With r2SCAN+rVV10, we obtain for a Si atom (in SiH2; bonded to 2 H, and to O of the surface) of the adsorbed product of the step O-SiH2(NEt2)* + H → O-SiH2* + HNEt2 (earlier: SiH2(NEt2)2 binds at O-H and loses NEt2 as HNEt2) on α-cristobalite SiO2(101) with 4.9 single silanols per nm² (coverage 0.61 per nm²) (remark: the product may have lower forms) a shortest bond length Si-H of 1.48 Å, a longest bond length Si-H of 1.49 Å, a bond length Si-O (to the surface) of 1.63 Å and a height above the adsorbate-free surface's top heavy atom of 1.4 Å.

With rev-vdW-DF2, we obtain for SiHOH(a) → SiOH(a) + H(a) on the Mo(110) facet (remark: this method missed its lab check) an activation barrier from the adsorbed reactant of 0.03 eV.

Calculations on the reaction Pt(acac)* + H* → Pt* + Hacac* on Pt(111) (Hacac: acetylacetone (enol), acac: acetylacetonate) with harmonic transition-state theory on rev-vdW-DF2 (remark: this method missed its lab check on barriers; the saddle is only one stage's, and another may be higher; DFT didn't follow the whole path) yield a log10 of the forward rate constant in s⁻¹ (200 °C, per site at unit coverages) of 4.8, a log10 of the forward rate constant in s⁻¹ (300 °C, per site at unit coverages) of 5.9, a log10 of the forward rate constant in s⁻¹ (400 °C, per site at unit coverages) of 6.7 and a log10 of the backward rate constant in s⁻¹ (300 °C, per site at unit coverages) of 11.0.

When Nb3Te4 (P63/m) is measured, a = 10.671, c = 3.647 Å. Calculations on Nb<sub>3</sub>Te<sub>4</sub> in P6<sub>3</sub>/m with r2SCAN (remark: without dispersion, so weakly bound layers or chains may lie too far apart) yield a lattice constant a of 10.814 Å and a lattice constant c of 3.661 Å.

With r2SCAN+rVV10, we obtain for the etch step *RuO3 + *Cl → RuO3Cl(g) (the Ru is an adatom, and takes Cl from the terrace) on Ru(0001) with 4.0 Cl per nm² on its terrace (1.01 nm² cell) (remark: not checked against measurements; the open-shell product is less sure; the product is barely a minimum) a desorption energy of the gaseous product of 5.42 eV.

With r2SCAN+rVV10, we obtain for wurtzite GaN alloyed with Gd at 8.33% of the cation sites ((0001) film, +2% biaxial strain, one Ga<sub>44</sub>Gd<sub>4</sub>N<sub>48</sub> SQS, single-domain) (remark: this method missed its lab check) a piezoelectric constant d33,f of a clamped film (along its normal) of 4.36 pm/V.

With rev-vdW-DF2, we obtain for adsorbed HCO on Al/Rh-terminated RhAl(110) a net Bader charge on the adsorbate of -0.60 e, a work function change on adsorption (one adsorbate per 1.01 nm²) of -0.14 eV and a highest harmonic wavenumber of the adsorbate of 2878 cm-1.

With r2SCAN+rVV10, we obtain for a 6-atom In cluster on hydroxylated α-Al<sub>2</sub>O<sub>3</sub>(0001), with 15.3 bridging OH per nm² (lowest-energy 3D or upright configuration) a shortest In-In distance within the cluster of 2.79 Å, a shortest distance to a surface O atom of 2.44 Å, a net Bader charge on the cluster of 0.15 e, a net Hirshfeld spin moment on the cluster of 0.0 μB and an adhesion energy against the free cluster frozen in this shape (positive if bound) of 1.58 eV.

With transition-state theory on rev-vdW-DF2//r2SCAN+rVV10, we obtain for the reaction AsH3 → AsH2* + H* on bare Si0.5Ge0.5(100), with buckled dimers (p(2×2)) (1.22 nm² cell, gas at 10 Pa) (remark: this method missed its lab check on sticking probabilities; a by-product's leaving isn't counted; a lower path may exist; one random arrangement of the alloy; the product can fall back, so it assumes a further step that takes 1 s) a log10 of the net rate per site in s⁻¹, ignoring competing reactions (150 °C) of 4.4, a log10 of the net rate per site in s⁻¹, ignoring competing reactions (250 °C) of 2.2, a log10 of the net rate per site in s⁻¹, ignoring competing reactions (350 °C) of 0.0 and a log10 of the net rate per site in s⁻¹, ignoring competing reactions (450 °C) of -1.5.

Calculations on gaseous Si(NMe2)3(NEtMe) (name: tris(dimethylamino)(ethylmethylamino)silane) with ωB97X-D3(BJ) yield a Hirshfeld charge on the Si atom of 0.46 e, a Hirshfeld charge on each dimethylamido ligand of -0.12 e and a Hirshfeld charge on the ethylmethylamido ligand of -0.11 e.

With LDA, we obtain for monoclinic (P21/c) Hf0.5Zr0.5O2 with Al on 12.5% of the cation sites, Ce on 6.25% of the cation sites and compensating vacancies on 3.12% of the O sites (stress-free, one quasi-random Hf13Zr13Al4Ce2O62 cell) a mean static permittivity (at fixed strain) of 19.5, a lowest principal static permittivity (at fixed strain) of 16.5, a middle principal static permittivity (at fixed strain) of 19.4 and a highest principal static permittivity (at fixed strain) of 22.4.

With r2SCAN+rVV10, we obtain for a rocksalt-structured MgO/CaO superlattice with (110) interfaces (repeat unit of 1 then 1 cation planes, zero applied stress, space group P4/mmm, axes a ≤ b of the pseudocubic cell) (remark: not checked against measurements) a lattice constant a of 4.541 Å, a lattice constant b of 4.541 Å, a lattice constant c of 4.534 Å and a volume per formula unit of 23.38 Å³.

Calculations on the band of the twist of BH2 bonded to two Si (mixed with the wag of H bonded to B and Si; one mode per cell) at the reacting site after the step B2H6(g) → BH3* + BH3(g) (at the two atoms of one dimer (bare Si and bare Si)) on H/Si(001)-(2×1) (fully covered apart from the reacting sites) (A<sub>cell</sub> = 2.4 nm²) with PBEsol (remark: not checked against measurements; the product may have lower forms; rough, from few k-points) yield an infrared intensity (per cell, summed over both in-plane directions) of 0.0 km/mol.

With HSE06, we obtain for an interstitial oxygen atom (O<sub>i</sub>) in zinc-blende indium(III) antimonide in F-43m (μ<sub>i</sub> = μ<sub>i</sub>(pure element) for every species) (remark: an unsure finite-size correction; a lower state may be missing; not checked against measurements) a formation energy with Fermi level in mid gap of -0.70 eV, a most stable charge with Fermi level in mid gap of 0.00 e and a formation energy with Fermi level at valence band top (charge 0) of -0.70 eV.

With DD-RSH-CAM, we obtain for a substitutional ruthenium impurity at the yttrium site (Ru<sub>Y</sub>) in YAG (yttrium aluminum garnet) in Ia-3d an emission width at 300 K (hole capture at charge -1) of 0.80 eV.

With LDA, we obtain for monoclinic (P21/c) Hf0.5Zr0.5O2 with Al on 6.25% of the cation sites, Sc on 6.25% of the cation sites and compensating vacancies on 3.12% of the O sites (stress-free, one quasi-random Hf14Zr14Al2Sc2O62 cell) (remark: not checked against measurements; a more distorted form of the stress-free polar phase is lower) an energy relative to the polar Pca21 phase of -40.4 meV per formula unit.

With LAK on r2SCAN geometries, we obtain for an O atom (bonded to 1 In, 1 Ga and 2 Zn at 1.89 to 2.14 Å) in amorphous In-Ga-Zn oxide (In:Ga:Zn = 2:1:1) (defect-free, quenched sample 6) (remark: such values missed their lab check; a learned potential made the glass) a quadrupole coupling C_Q of ¹⁷O of 4.17 MHz.

Calculations on the Σ = 3 (55-1)/(117)[1-10] asymmetrical tilt boundary in CsCl-type IrAl with RPBE (remark: not checked against measurements; a lower structure may exist) yield a work of separation of 3.12 J/m².

With PBE0-D3(BJ)/SMD//B3LYP-D4 with no outer waters, we obtain for the aqueous conversion of [TiO(C2O4)(OH)2]²⁻ (distorted square pyramidal, singlet, ligand bound by 2 carboxyl O) to [TiO(C2O4)(OH)2(H2O)]²⁻ (octahedral, singlet, ligand bound by 2 carboxyl O) (balanced by liquid water; ligand, in any protonation state: oxalate) (remark: not checked against measurements) a standard Gibbs energy change at 25 °C of 25.5 kJ/mol.

With transition-state theory on optB88-vdW//r2SCAN+rVV10, we obtain for the reaction benzotriazole → C6H4N3* + H* (by N-H scission, with the H going to the surface's N) on pristine TiN(100) (1.16 nm² periodic slab, gas held at 10 Pa) (remark: r2SCAN+rVV10 missed its lab check on sticking probabilities; the product can fall back, so it assumes a further step that takes 1 s; with estimated vibrations) a log10 of the net rate per site in s⁻¹, ignoring competing reactions (150 °C) of 0.4, a log10 of the net rate per site in s⁻¹, ignoring competing reactions (250 °C) of 0.2, a log10 of the net rate per site in s⁻¹, ignoring competing reactions (350 °C) of -1.7 and a log10 of the net rate per site in s⁻¹, ignoring competing reactions (450 °C) of -3.3.

Calculations on an interstitial hydrogen atom (H<sub>i</sub>) in cassiterite (stannic oxide) (charge +1, Cs symmetry, local vibrational mode: the 3rd highest of 3, a bend or wag of H across its bond to O) with r2SCAN yield a share of the mode's kinetic energy (on the defect's H) of 0.87, a share of the mode's kinetic energy (on an O 0.99 Å from the defect's H) of 0.09 and an angle of the motion from the c axis (for the defect's H) of 0 degrees.

Calculations on the aqueous oxidation of the Si-H bond of Si(SiH3)(PH2)(OH)-H (a cluster model of silicon with phosphorus) by HO2⁻ (3 further explicit waters, etchant at 1 mol/L, multistep oxidation) with B3LYP-D4/C-PCM (remark: this method missed its lab check) yield a Gibbs energy rise at 25 °C (between the two points that set ωB97M-V's barrier) of 54.9 kJ/mol.

With r2SCAN+rVV10//rev-vdW-DF2, we obtain for the elementary step SiCl₂CH₂CHCH₂* → SiClCH₂CHCH₂* + Cl* on the Si-terminated (011) surface of MnP-type RhSi (axes b < a < c) (remark: not checked against measurements) a reaction energy (each species adsorbed separately) of -0.42 eV.

With HSE06, we obtain for an interstitial chlorine atom (Cl<sub>i</sub>) in ordered In<sub>0.75</sub>Al<sub>0.25</sub>As in P-43m (atomically ordered alloy, each species in equilibrium with its pure elemental phase) (remark: a lower state may be missing; not checked against measurements) a formation energy with Fermi level in mid gap of 0.76 eV, a most stable charge with Fermi level in mid gap of 1 e, a formation energy with Fermi level at valence band top (charge +1) of 0.24 eV and a formation energy with Fermi level at valence band top (charge -1) of 2.05 eV.

With scalar-relativistic CCSD(T), we obtain for the oxygen–osmium neutral-atom pair in isolation (zero of energy at infinitely separated atoms, lowest electronic state obtained) (remark: not checked against measurements; lacks spin-orbit coupling, which matters here) an interaction energy (1.4 Å apart) of -2.883 eV and an interaction energy (1.5 Å apart) of -4.653 eV.

With r2SCAN-D4//ωB97X-D3(BJ), we obtain for the removal of one fluorine atom from an isolated RhF(OH) molecule to leave Rh(OH) (remark: not checked against measurements) a bond dissociation energy at 0 K of 4.55 eV.

With harmonic transition-state theory on r2SCAN+rVV10//rev-vdW-DF2, we obtain for H atom transfer from adsorbed CHNH to the Si-terminated CoSi<sub>2</sub>(111) surface, leaving HCN* (remark: the same calculation in rev-vdW-DF2 missed its lab check on barriers) a log10 of the forward rate constant in s⁻¹ (200 °C) of -1.1, a log10 of the forward rate constant in s⁻¹ (300 °C) of 1.4, a log10 of the forward rate constant in s⁻¹ (400 °C) of 3.2 and a log10 of the backward rate constant in s⁻¹ (300 °C, per site at unit coverages) of 1.7.

With DD-PBE0, we obtain for an interstitial O<sub>2</sub> molecule in amorphous In-Ga-Zn oxide (In:Ga:Zn = 10:1:1) (next to a cavity, relaxed structure at charge 0: triplet O<sub>2</sub> bound to Zn through one O at 2.49 Å, second O not metal-bound) (remark: a learned potential made the glass; not checked against measurements, and a related check on crystals missed; one site in one model; includes a lasting rearrangement of the glass) a transition level below conduction band (0/-2) of 0.83 eV, a transition level below conduction band (0/-1) of 0.48 eV and a transition level below conduction band (-1/-2) of 1.18 eV.

Calculations on an ordered monolayer of the alcohol C4H10O (R-OH → RO* + H*, R = butyl, H* on a surface anion) on bare (001)-oriented monoclinic WO<sub>3</sub> surface (coverage 3.69 molecules nm⁻², 2 per surface cell) with rev-vdW-DF2 (remark: protons moved, so the layer isn't quite the equation's product) yield a number of gauche bonds in the tails of 0 per cell, a mean number of bonds to the surface of 1 per molecule and a mean bond length from the molecule's O to the surface's W of 2.26 Å.

Calculations on the aqueous equilibrium [TaO(OH)3(H2O)2] + NH2OH ⇌ [Ta(NH2O)(OH)4(H2O)] + H2O (ligand, in any protonation state: hydroxylamine) with PBE0-D3(BJ)/SMD//B3LYP-D4 with no outer waters (remark: not checked against measurements, and ωB97M-V/SMD's mean absolute error on binding constants is 8.1 log units) yield a log10 of the equilibrium constant at 25 °C of 6.8.

With r2SCAN+rVV10, we obtain for a top Hf atom (originally bonded to 4 O and 3 Cl) carrying 4 NMe2 (the surface has 4 Cl fewer) on HfO<sub>2</sub>(-111) (monoclinic, chlorinated surface, 9.2 Cl/nm²) (A = 1.31 nm² per surface cell) (remark: a state may be metastable; includes the strain of a crowded layer) a Bader charge of the Hf atom of 2.40 e, a total Bader charge of the ligands of -2.32 e, an outward displacement of the Hf atom of 4.62 Å and a number of the Hf atom's remaining bonds to the surface of 0.0.

Calculations on an O atom (bonded to 1 Ga and 3 Zn; 3.05 Å from the defect) at an O vacancy (charge +2; the missing O was bonded to 4 Zn; nearest metals Zn at 2.2 Å, Zn at 2.3 Å, Zn at 2.5 Å, Zn at 2.6 Å and Zn at 2.7 Å) in amorphous In-Ga-Zn oxide (In:Ga:Zn = 1:3:6) with LAK on r2SCAN geometries (remark: such values missed their lab check; a learned potential made the glass) yield a quadrupole coupling C_Q of ¹⁷O of 3.47 MHz.